At the PET-OMat-S (machine-learned potential) level, MnCo3Pt2Ni2 (P-4m2) shows a Hill shear modulus of 84.89 GPa, an aggregate Young's modulus Y (VRH) of 213.3 GPa, an elastic stiffness constant C11 of 218.1 GPa, an elastic stiffness constant C12 of 116.8 GPa, an elastic stiffness constant C13 of 110.5 GPa and an elastic stiffness constant C33 of 204.6 GPa. At the HSE level, CeAu2Sn2 (I4/mmm) shows a calculated E_g of 0.00 eV.